DFT results

With r²SCAN+U, we obtain for UAmO4 (R-3m) an effective density of valence states at 300 K of 1.6e+20 per cm³, a distance to the next valence band of its spin of 0.00 eV and a distance to the valence top of the other spin of 2.47 eV.
Calculations on the 193Ir Mössbauer parameters of FeCoIr2 (I-4m2) with DFT (r2SCAN) yield a mean isomer shift against Ir metal of 0.68 mm/s.